Simulation summary

the gas-phase reaction Mg(EtCp)2 + NH3 → Mg(EtCp)(NH2) + EtCpH | r²SCAN-D4//PBE0-D3(BJ) (remark: not checked against measurements; the saddle lies below the separated products; the barrier from the reactants' complex may be much higher) | ΔH^‡ at 298 K for one step, referenced to isolated reactants 60.9 kJ mol⁻¹
gas-phase reaction RuCp2 + NH3 → RuCp(NH2) + CpH | ωB97M(2)//PBE0-D3(BJ) (remark: not checked against measurements; the saddle lies below the separated products; the barrier from the reactants' complex may be much higher) | ΔH^‡ at 298 K for one step, referenced to isolated reactants 241.5 kJ mol⁻¹
gas-phase reaction Sc(MeCp)3 → Sc(cyclo[C(CH2)CHCHCHCH])(MeCp) + MeCpH, MeCpH: 1-methylcyclopentadiene | ωB97M(2)//PBE0-D3(BJ) (remark: the same calculation in ωB97M-V missed its lab check on main-group barriers; the saddle lies below the separated products; a bond opens before this saddle, over an unknown barrier) | transition-state enthalpy relative to reactants at 298 K, one step 180.0 kJ mol⁻¹
gas-phase reaction Nb(OEt)5 → NbH(OEt)4 + MeCHO | PBE0-D3(BJ) (remark: not checked against measurements; the saddle lies below the separated products) | HTS − H_reactants at 298 K, single step 170.3 kJ mol⁻¹ | activation entropy ΔS‡ at T = 298 K and p = 1 bar for a single step -6 J/(mol K)
addition reaction RuO₄ + SiH₄ → RuO₂(SiH₃O)(OH) in the gas phase | PBE0-D3(BJ)//ωB97X-D3(BJ) (remark: not checked against measurements) | enthalpy of the singlet transition state relative to the separated reactants at 298 K 18.8 kJ mol⁻¹
gas-phase oxidative addition Ir(C2H4)Cp + H2O → IrH(C2H4)Cp(OH) | r²SCAN-D4//ωB97X-D3(BJ) (remark: the same calculation in ωB97M-V missed its lab check on activation energies) | enthalpy of the singlet transition state relative to the separated reactants at 298 K -16.1 kJ mol⁻¹
gas-phase reaction Sn(OiPr)2 → SnH(OiPr) + Me2CO | r²SCAN-D4//PBE0-D3(BJ) (remark: not checked against measurements; the saddle lies below the separated products) | HTS − H_reactants at 298 K, single step 94.9 kJ mol⁻¹
the gas-phase reaction Hf(MeCp)2Me(OMe) + HF → Hf(MeCp)2MeF + MeOH | PBE0-D3(BJ) (remark: not checked against measurements; the reactants first form a complex; the barrier from the reactants' complex may be much higher) | ΔH^‡ at 298 K for one step, referenced to isolated reactants -23.0 kJ mol⁻¹ | activation entropy at 298 K and 1 bar for a single step, relative to separated reactants -162 J/(mol K)
gas-phase reaction AlEt3 → AlHEt2 + C2H4 | r²SCAN-D4//PBE0-D3(BJ) (remark: the same calculation in ωB97M-V missed its lab check; the saddle lies below the separated products) | HTS − H_reactants at 298 K, single step 105.6 kJ mol⁻¹
gas-phase reaction Hf(CH3)2Cp2 + HOSiH2OSiH2OH → Hf(OSiH2OSiH2OH)(CH3)Cp2 + CH4, second reactant: a molecular model of a pair of neighbouring silanols; surface modeled: silica | PBE0-D3(BJ)//ωB97X-D3(BJ) (remark: not checked against measurements; a proton relay through the neighboring OH wasn't searched, and can be far lower) | enthalpy of the singlet transition state relative to the separated reactants at 298 K -4.3 kJ mol⁻¹
gas-phase reaction InH2F → InH + HF | PBE0-D3(BJ) (remark: not checked against measurements) | HTS − H_reactants at 298 K, single step 167.5 kJ mol⁻¹ | activation entropy ΔS‡ at T = 298 K and p = 1 bar for a single step 5 J/(mol K)
gas-phase reaction As(NiPr2)3 → AsH(NiPr2)2 + iPrN=CMe2 | ωB97M(2)//PBE0-D3(BJ) (remark: not checked against measurements) | HTS − H_reactants at 298 K, single step 263.2 kJ mol⁻¹
gas-phase reaction AlF3 + H2O → AlF2(OH) + HF | CCSD(T)//PBE0-D3(BJ) (remark: not checked against measurements; the saddle lies below the separated products; the barrier from the reactants' complex may be much higher) | ΔH^‡ at 298 K for one step, referenced to isolated reactants 15.8 kJ mol⁻¹
gas-phase reaction AlH(CH3)F → AlF + CH4 | RPBE//PBE0-D3(BJ) (remark: the same calculation in ωB97M-V missed its lab check on main-group barriers) | transition-state enthalpy relative to reactants at 298 K, one step 307.4 kJ mol⁻¹
gas-phase reaction CH2CHOH → C2H2 + H2O | CCSD(T)//PBE0-D3(BJ) (remark: the same calculation in ωB97M-V missed its lab check on main-group barriers) | transition-state enthalpy relative to reactants at 298 K, one step 328.9 kJ mol⁻¹
gas-phase oxidative addition Ru(chd)(CO)2 + CH4 → RuH(CH3)(chd)(CO)2, chd: 1,3-cyclohexadiene | r²SCAN-D4//ωB97X-D3(BJ) (remark: the same calculation in ωB97M-V missed its lab check on activation energies) | enthalpy of the singlet transition state relative to the separated reactants at 298 K 60.5 kJ mol⁻¹
gas-phase reaction SrCp2 + NH3 → SrCp(NH2) + CpH | PBE0-D3(BJ)//ωB97M-V (remark: not checked against measurements; the saddle lies below the separated products; the barrier from the reactants' complex may be much higher) | ΔH^‡ at 298 K for one step, referenced to isolated reactants 85.0 kJ mol⁻¹
gas-phase reaction GaH2Ph → GaH + C6H6 | ωB97M-V//PBE0-D3(BJ) (remark: not checked against measurements) | HTS − H_reactants at 298 K, single step 272.2 kJ mol⁻¹ | activation Gibbs energy ΔG‡ at 298 K and 1 bar for a single step 267 kJ mol⁻¹ | activation Gibbs energy ΔG‡ at 500 K and 1 bar for a single step 266 kJ mol⁻¹ | activation Gibbs energy ΔG‡ at 700 K and 1 bar for a single step 264 kJ mol⁻¹
gas-phase reaction Ta(NtBu)(NEt2)3 + H2O → Ta(NtBu)(NEt2)2(OH) + HNEt2 | r²SCAN-D4//PBE0-D3(BJ) (remark: not checked against measurements; the reactants first form a complex; the barrier from the reactants' complex may be much higher) | ΔH^‡ at 298 K for one step, referenced to isolated reactants -17.4 kJ mol⁻¹
gas-phase reaction MgEt2 + H2O → MgEt(OH) + C2H6 | PBE0-D3(BJ) (remark: not checked against measurements; the reactants first form a complex; the barrier from the reactants' complex may be much higher) | ΔH^‡ at 298 K for one step, referenced to isolated reactants -45.0 kJ mol⁻¹ | activation entropy at 298 K and 1 bar for a single step, relative to separated reactants -142 J/(mol K)
gas-phase reaction Sn(NEtMe)4 + NH3 → Sn(NH2)(NEtMe)3 + HNEtMe | PBE0-D3(BJ) (remark: not checked against measurements; the barrier from the reactants' complex may be much higher) | ΔH^‡ at 298 K for one step, referenced to isolated reactants 26.5 kJ mol⁻¹ | activation entropy at 298 K and 1 bar for a single step, relative to separated reactants -172 J/(mol K)
gas-phase reaction GaMe3 + H2O → GaMe2(OH) + CH4 | PBE0-D3(BJ) (remark: not checked against measurements; the barrier from the reactants' complex may be much higher) | ΔH^‡ at 298 K for one step, referenced to isolated reactants 37.8 kJ mol⁻¹ | activation entropy at 298 K and 1 bar for a single step, relative to separated reactants -147 J/(mol K)
the gas-phase reaction Ti(N(CH3)2)4 → Ti(CH3NCH2)(N(CH3)2)2 + HN(CH3)2 | optB88-vdW//PBE0-D3(BJ) (remark: the same calculation in ωB97M-V missed its lab check on main-group barriers; the saddle lies below the separated products) | transition-state enthalpy relative to reactants at 298 K, one step 138.6 kJ mol⁻¹
the gas-phase reaction RuHI2 → RuI + HI | CCSD(T)//PBE0-D3(BJ) (remark: not checked against measurements; the saddle lies below the separated products; the program warned about an electronic state) | HTS − H_reactants at 298 K, single step 135.3 kJ mol⁻¹